Calculated properties

An O atom (neighbours In at 2.20 Å (which has 6 O), In at 2.22 Å (6 O), In at 2.23 Å (5 O), In at 2.28 Å (5 O); 2.51 Å from the defect) at interstitial H (charge -1; as H on metal; nearest metals In at 1.9 Å, In at 1.9 Å, Ga at 3.2 Å, Ga at 3.3 Å and Ga at 3.3 Å) in In-Ga-Zn oxide (amorphous, 3:1:1 metal atomic ratio) was studied in HSE06 ΔSCF on r2SCAN geometries (remark: not checked against measurements; a learned potential made the glass; usually not the lowest form at this charge; without the cell's charged background, about 0.2 eV higher per unit of positive charge), where its XPS chemical shift ΔE_b of the O 1s level relative to its mean in the defect-free film equals -0.44 eV.
Within HSE06, In on Si's site next to interstitial Ni in diamond cubic Si (Fd-3m) (charge 0, spin 1/2, about Cs symmetry, nucleus: Si with 4 Si at 2.33 to 2.45 Å and 1 Ni at 2.37 Å, 2.37 Å from the atom with the most spin, mean of 2 alike) (remark: the isotropic part lacks core polarization) is found to have a ²⁹Si Fermi contact term of 14.4 MHz and an axial spin-dipolar term b of the ²⁹Si A-tensor (A∥ = a_iso + 2b) of 1.41 MHz.
A technetium atom occupying a zinc lattice site in wurtzite OZn (net spin 2 μB at charge +3 and 1 μB at charge +2) was studied in HISS (remark: the spin is unsure; from an extrapolated curve; such barriers missed their lab check, and real ones can be far lower), where its classical electron capture barrier at charge +3 from the configuration coordinate diagram equals 0.22 eV.
Within r2SCAN+rVV10, the reaction SiH2(g) + CH3* → CH2(SiH3)* (insertion in a surface bond) at a surface Si atom on otherwise H-terminated 3C-SiC(001)-(2×1) surface (neighbouring Si capped by H, 1.52 nm² simulation cell) is found to have a ZPE shift of the forward reaction barrier, from the adsorbed state of -0.05 eV.
Within r2SCAN, (10-10) cleavage through a layer of substitutional Mo on Ta sites in TaN (P-6m2, #187) (WC-type lattice, Mo density 2.95 nm⁻² or 1 in 4 primitive plane cells, charge-neutral cell, cut between atomic layers 1.70 Å apart, exposing N on one side and Ta on the other) (remark: not checked against measurements; r2SCAN probably overstates the clean faces' magnetism) is found to have a change in work of separation per Mo solute atom vs. the undoped crystal, without surface relaxation of -1.45 eV, an ideal cleavage strength (rigid separation) of 58.2 GPa and a change in peak cohesive stress (σ_max − σ_max,pure)/σ_max,pure of -7.5 %.
Within r2SCAN, a Ga atom (bonded to 4 O at 1.81 to 1.86 Å) in amorphous In-Ga-Zn oxide (In:Ga:Zn = 3:2:1) (defect-free, quenched sample 3) (remark: such values missed their lab check; a learned potential made the glass) is found to have a C_Q (e²qQ/h) of ⁷¹Ga of -12.3 MHz and an asymmetry parameter η of the electric field gradient tensor of 0.51.
Within binary-encounter-Bethe (BEB) theory on G0W0 levels//ωB97X-D3(BJ), gaseous FSO3H (name: fluorosulfonic acid) (remark: not checked against measurements) is found to have an electron energy at the peak of the ionisation cross section of 104 eV.
Within PBEsol on HSE06 geometries, Y on Al's site next to Y on Al's site in alpha-Al2O3 (R-3c) (charge -1, spin 1/2, about C1 symmetry, nucleus: Al with 6 O at 1.81 to 1.99 Å, 4.73 Å from the atom with the most spin) is found to have a ²⁷Al quadrupolar coupling constant of -4.58 MHz and a Voronoi spin population of the atom of 0.010 electrons.
Within PW6B95-D3(BJ)//ωB97X-D3(BJ), the gas-phase silylation reaction MoBr4 + SiHCl3 → Mo(SiCl3)Br3 + HBr (remark: not checked against measurements) is found to have a 298 K reaction enthalpy of 80.2 kJ/mol.
The reaction H2O(g) → OH* + H* (dissociative adsorption) at the two atoms of one dimer (bare As and bare As) on clean InAs(001)(2×4)-β2 (top-dimer site, 2.96 nm² simulation cell) was studied in RPBE//r2SCAN+rVV10 (remark: not checked against measurements; the adsorbed state is at another site), where its energy of adsorption before reaction, with negative values for bound states equals -0.28 eV.
An In atom (bonded to 5 O; 3.38 Å from the defect) at an O vacancy with one H 2.2 Å away (charge -1; as H on metal; the missing O was bonded to 1 In, 1 Ga and 2 Zn; the metals nearest to the vacant site are Zn at 1.4 Å, Ga at 1.5 Å, Zn at 2.0 Å, In at 2.4 Å and Zn at 3.4 Å) in In-Ga-Zn oxide (amorphous, 4:2:3 metal atomic ratio) was studied in LAK on r2SCAN geometries (remark: such values missed their lab check, which had only other elements; a learned potential made the glass; it may ionize in a larger cell; metals trap two of the electrons, and in HSE06 such forms are almost never as stable as charge +1; the sign means little, as η is near 1), where its ¹¹⁵In quadrupolar coupling constant C_Q equals 155 MHz.
Within rev-vdW-DF2//r2SCAN+rVV10, the reaction H2(g) + CH3* → H* + CH4(g) (exchange with a surface group; the molecule's H atom bonds to the surface group's C atom, and the rest of the molecule stays on the surface) at a surface Ga atom on otherwise bare GaAs(001)-c(4×4)α surface (with H on a neighbouring As, dimer in the middle of its block, 1.28 nm² surface cell) (remark: not checked against measurements) is found to have an E(separated products) − E(separated reactants) of 0.53 eV, an overall reaction energy at the best site found, separated reactants to separated products of -0.27 eV and an energy change from separated reactants to products still adsorbed on the surface of 0.39 eV.
Within ωB97X-D3(BJ), the gas-phase conversion of Nb(OH)F4 to Nb(OH)2F3 via protonolysis by H2O with release of HF is found to have a reaction entropy change ΔS at 298 K and a pressure of 1 bar of -5.6 J/(mol K) and a change in zero-point energy on reaction of -3.3 kJ/mol.
Zr diffusion along the coincidence interface of Cu(111) with Ti(0001) (4:3 coincidence cell, rotation angle 30°, Ti strained by -0.6% and -0.6%) was studied in PBEsol (remark: the same calculation in r2SCAN missed its lab check; an idealized interface; may depend on the cell's width), where its diffusion activation energy along [-101], including any defect formation equals 1.21 eV, its diffusion activation energy along [1-21], including any defect formation equals 1.21 eV, its minimum activation energy over directions, referenced to bulk diffusion equals -0.46 eV and its activation energy in the easiest direction minus the bulk value, plus the segregation energy equals -0.61 eV.
Within r2SCAN+rVV10, Hf0.75Zr0.25O2 (Pca2₁) doped with Si at 6.25% of the cation sublattice (relaxed lattice parameters and positions (zero stress), one Hf23Zr7Si2O64 SQS, no configurational averaging) is found to have a V/N_cation of 33.16 Å3 and an average anion off-centering along the polar direction, relative to the fluorite sites of 0.217 Å.
the reaction N2H4* → NH2NH* + H* on Rh(111) precovered with 1.3 (Cp) per nm² (1.57 nm² cell) was studied in rev-vdW-DF2 (remark: this method missed its lab check on clean surfaces' barriers; any barrier to entering the layer is left out), where its transition-state energy referenced to the vapor-phase reactant equals -0.55 eV.